Simulation summary

[derived from the RPA on the volume (on r2SCAN's orbitals)] orthorhombic ZrFeCo (Imma): density calculated in the random-phase approximation = 7.91 g/cm³
[derived from the RPA on the volume (on r2SCAN's orbitals)] monoclinic Al2Si2O7 (C2/c): density calculated in the random-phase approximation = 3.166 g/cm³; vs experiment: Al2Si2O7 (metakaolinite): density = 2.6 g/cm³ (298 K)
[derived from the RPA on the volume (on r2SCAN's orbitals)] hexagonal LaAuO2 (P6_3/mmc): density calculated in the random-phase approximation = 7.89 g/cm³
[derived from the RPA on the volume (on r2SCAN's orbitals)] monoclinic Fe4AlGe (C2/m): density calculated in the random-phase approximation = 7.09 g/cm³